DFT results

HoOH (space group F-43m, #216); SOGGA11 (remark: doubtful: the cell isn't fully relaxed); shear modulus (Hill average) 70.85 GPa; Young's modulus (Hill average) 159.5 GPa; elastic constant C11 182.7 GPa; elastic constant C12 15.12 GPa; elastic constant C44 63.33 GPa; largest spin moment on one atom 3.798 μB
CdHgRu4P2 (space group C2/m, #12), 2/2 superlattice; PET-OMat-S (machine-learned potential); shear modulus (Hill average) 41.86 GPa; Young's modulus (Hill average) 114.0 GPa; Poisson's ratio (Hill average) 0.362; longitudinal speed of sound in a polycrystal 4.335 km/s; transverse speed of sound in a polycrystal 2.017 km/s; elastic Debye temperature 269.9 K
ordered In0.5Ga0.5P (space group P3m1, #156), 2/2 superlattice; DFT-HSE06; shear modulus (Hill average) 43.13 GPa; Young's modulus (Hill average) 108.7 GPa; Poisson's ratio (Hill average) 0.260; Vickers hardness (empirical estimate) 6.513 GPa; longitudinal speed of sound in a polycrystal 5.459 km/s; transverse speed of sound in a polycrystal 3.110 km/s
Gd2VAsO8 (space group Pmma), 2 + 2 superlattice; PET-OMat-S (machine-learned potential); shear modulus (Hill average) 47.03 GPa; Young's modulus (Hill average) 124.3 GPa; Poisson's ratio (Hill average) 0.322; longitudinal speed of sound in a polycrystal 5.673 km/s; transverse speed of sound in a polycrystal 2.909 km/s; elastic Debye temperature 401.1 K
Sc3CuPt (space group P2/m, #10), 1/1 superlattice; PET-MAD-S 1.6 (machine-learned potential); shear modulus (Hill average) 33.77 GPa; Young's modulus (Hill average) 89.82 GPa; Poisson's ratio (Hill average) 0.330; longitudinal speed of sound in a polycrystal 4.510 km/s; transverse speed of sound in a polycrystal 2.272 km/s; elastic Debye temperature 279.5 K
CoCuPtAl2 (space group Pmn2_1, #31), 2/2 superlattice; EAM (force field) (remark: doubtful: it relaxed to a cell whose proportions differ from the given one's by over 8%); shear modulus (Hill average) 42.00 GPa; Young's modulus (Hill average) 112.4 GPa; Poisson's ratio (Hill average) 0.338; longitudinal speed of sound in a polycrystal 4.382 km/s; transverse speed of sound in a polycrystal 2.171 km/s; elastic Debye temperature 302.1 K
Cr2HfZrTa2C6 (space group Pmm2, #25), 1/1 superlattice; SevenNet-0 (machine-learned potential); shear modulus (Hill average) 117.7 GPa; Young's modulus (Hill average) 305.7 GPa; Poisson's ratio (Hill average) 0.299; longitudinal speed of sound in a polycrystal 6.382 km/s; transverse speed of sound in a polycrystal 3.420 km/s; elastic Debye temperature 509.6 K
LuHBr2 (space group P63/mmc); PET-OMAD-S+D3(BJ) (machine-learned potential); shear modulus (Hill average) 21.76 GPa; Young's modulus (Hill average) 54.38 GPa; elastic constant C11 122.2 GPa; elastic constant C12 28.33 GPa; elastic constant C13 7.12 GPa; elastic constant C33 43.66 GPa